{"formula": "Li3Al2GaO6", "sg": "Cm", "xc": "RPA@r2SCAN", "enthalpy of mixing ΔH_mix from the R3m end members LiAlO2 and LiGaO2 [meV per atom]": -0.610}